Simulation summary

Compound, Symmetry, System, Method, Remark, E_f [eV]
Ga3B2As5, Cm, "neutral boron self-interstitial (B_{i}), 30-atom cell, from the pure elements", SevenNet-0 (machine-learned potential), -, 0.97
Ga2AlAs3, P3m1, "neutral Al vacancy, 24-atom cell, from the pure elements", MACE-MPA-0 (machine-learned potential), -, 3.00
ScGaAl2O6, R3, "neutral vacant aluminum site (Va_{Al}) (site 1 of 2), 40-atom cell, from the pure elements", DFT-PBEsol, -, 11.63
CdHg2ZnTe4, I-4, "neutral zinc on the mercury site (Zn_{Hg}) (site 2 of 2), 32-atom cell, from the pure elements", DFT-PBE, doubtful: it includes the strain energy of another functional's geometry, -0.40
CaZrNb2O8, C2, "neutral vacant oxygen site (Va_{O}) (site 3 of 4), 24-atom cell, from the pure elements", DFT-PBEsol, doubtful: it includes the strain energy of another functional's geometry, 5.93
GeSb2S4, R3m, "neutral antimony on the sulfur site (Sb_{S}) (site 1 of 4), 28-atom cell, from the pure elements", PET-MAD-S 1.6 (machine-learned potential), doubtful: it includes the strain energy of another functional's geometry, 1.22
BeGeCTe, I212121, "neutral vacant tellurium site (Va_{Te}), under +3% of biaxial strain in the (010) plane (on the ordered crystal's own axes), 32-atom cell, from the pure elements", DFT-PBEsol, -, 0.49
Zr3TiPt4Si4, Pm, "neutral silicon on the platinum site (Si_{Pt}) (site 1 of 4), 24-atom cell, from the pure elements", DFT-r2SCAN, -, 2.42
Mg4SiGe, P4/mmm, "neutral germanium on the silicon site (Ge_{Si}), 24-atom cell, from the pure elements", SevenNet-0 (machine-learned potential), -, -0.51
MgZn2O3, P3m1, "neutral Mg-on-Zn antisite (site 3 of 4), 36-atom cell, from the pure elements", DFT (LDA), doubtful: it includes the strain energy of another functional's geometry, -2.46
LaY3O6, P3m1, "neutral oxygen self-interstitial (O_{i}), 30-atom cell, from the pure elements", MACE-MPA-0 (machine-learned potential), -, 0.22
CoNiGe4, R-3m, "neutral Co vacancy, 24-atom cell, from the pure elements", DFT-PBEsol, -, 1.54
w-BN, P63mc, "neutral B vacancy, 48-atom cell, N-rich", revTPSS, doubtful: it includes the strain energy of another functional's geometry, 5.65
WMoSe4, P-6m2, "neutral molybdenum on the tungsten site (Mo_{W}), 24-atom cell, from the pure elements", MS2, doubtful: it includes the strain energy of another functional's geometry, -0.42
HfZrH4, Imma, "neutral interstitial oxygen (O_{i}), 24-atom cell, from the pure elements", r2SCAN+D3(BJ), doubtful: it includes the strain energy of another functional's geometry, -3.32
ZrTaIr2Si2, Pmn21, "neutral Si-on-Ir antisite (site 2 of 2), 24-atom cell, from the pure elements", DFT-PBEsol, -, 1.85
2H-WS2, P63/mmc, "neutral vacant sulfur site (Va_{S}), 24-atom cell, S-rich", optB88-vdW, doubtful: it includes the strain energy of another functional's geometry, 3.33
GeSi2C2Sn, P3m1, "neutral silicon on the tin site (Si_{Sn}) (site 2 of 2), 36-atom cell, from the pure elements", PET-OMAD-S (machine-learned potential), -, -1.65
WMoN2, P63/mmc, "neutral molybdenum on the tungsten site (Mo_{W}), 32-atom cell, from the pure elements", DFT-PBEsol, -, -0.60
GaAl5P3As3, P3m1, "neutral P-on-As antisite (site 2 of 3), 48-atom cell, from the pure elements", SevenNet-0+D3(BJ) (machine-learned potential), -, -0.26
hexagonal WSi2, P6222, "neutral F interstitial, 27-atom cell, W-rich", optB86b-vdW, doubtful: it includes the strain energy of another functional's geometry, 2.72
Ti3WSi8, C2, "neutral W-on-Ti antisite (site 2 of 2), 36-atom cell, from the pure elements", r2SCAN+D3(BJ), doubtful: it includes the strain energy of another functional's geometry, 2.18
SnSi7Ge8, I-4m2, "neutral interstitial hydrogen (H_{i}), 32-atom cell, from the pure elements", DFT (LDA), -, 1.06
AuCu2I3, P3m1, "neutral Cu vacancy (site 4 of 4), 36-atom cell, from the pure elements", DFT-PBEsol, -, -0.37
Ba2PCl, R-3m, "neutral phosphorus on the chlorine site (P_{Cl}), 28-atom cell, from the pure elements", DFT (LDA), -, 4.46
K2Mg3Ga3, R3m, "neutral vacant magnesium site (Va_{Mg}) (next to 4 Ga and 4 K), 32-atom cell, from the pure elements", PET-OMAD-S (machine-learned potential), -, -1.21
SiGe, P63mc, "neutral interstitial lithium (Li_{i}), 32-atom cell, Si-rich", MS2, doubtful: it includes the strain energy of another functional's geometry, 0.46
In3GaSe3S, P3m1, "neutral vacant sulfur site (Va_{S}), 32-atom cell, from the pure elements", rVV10, -, 2.47
IrPt7, Cmmm, "neutral vacant iridium site (Va_{Ir}), 32-atom cell, Pt-rich", PET-OMat-S (machine-learned potential), -, 0.64
CrSi2, P6422, "neutral Si-on-Cr antisite, 27-atom cell, Cr-rich", SevenNet-l3i5+D3(BJ) (machine-learned potential), -, 3.79
Ga4P3As, P-4m2, "neutral phosphorus self-interstitial (P_{i}), 32-atom cell, from the pure elements", optB88-vdW, doubtful: it includes the strain energy of another functional's geometry, 3.79
Zn4S3Se, P3m1, "neutral S-on-Se antisite, 32-atom cell, from the pure elements", PET-OMat-S (machine-learned potential), -, -0.27